| Compound | Symmetry | Method | Bulk modulus B [GPa] |
|---|---|---|---|
| GaSi2P | I-42d | PBEsol | 84 |
| Ba2Mg2AsPO | Cmcm | SevenNet-l3i5 (machine-learned potential) | 41 |
| WNi$_2$ | No. 191 | PBEsol | 281 |
| MgMnPd$_6$ | No. 107 | PET-OMat-S (machine-learned potential) | 131 |